[LAK on r2SCAN geometries] amorphous oxide of In and Zn in the atomic ratio 1:5, O atom (bonded to 2 In and 2 Zn; 3.08 Å from the defect) at interstitial H (charge +1; as a hydroxyl; nearest metals Zn at 2.2 Å, Zn at 2.3 Å, Zn at 2.4 Å, Zn at 2.5 Å and Zn at 2.6 Å) (remark: such values missed their lab check; a learned potential made the glass): quadrupole coupling C_Q of ¹⁷O = 2.20 MHz